[r²SCAN] tetragonal SrCoCuGa2 (space group #123): crystal density = 5.986 g/cm³, mean nearest-neighbour distance = 2.462 Å, lattice parameter a = 4.488 Å, cell parameter along the c axis = 4.815 Å, average of the 2 shortest interatomic distances from the Cu site = 2.408 Å
[HSE] EuCu4P3 (space group P4/mmm): formation energy per atom = -0.50 eV atom⁻¹